Crystal & Case & Theory & Remark & 2D membrane stress in the armchair (AC) direction (+ tensile, − compressive) [N/m] & 2D normal stress along the zigzag axis (tension positive, compression negative) [N/m] \\
\hline
monolayer SnTe in the SnS structure & +2% strain in the ZZ direction, AC lattice constant fixed, relaxed from a polar geometry & r2SCAN & not checked against measurements & 0.29 & 0.76 \\